Simulation summary

compound, symmetry, system, functional, remark, surface energy σ [J/m2]
Cu3Zn, Pmmm, "(110) surface, 4.2 Å film", GGA-PBE, doubtful: it includes the strain energy of another functional's geometry, 1.48
Ga3P2As, Imm2, "(010) surface, 5.8 Å film", MACE-MPA-0+D3(BJ) (machine-learned potential), -, 1.04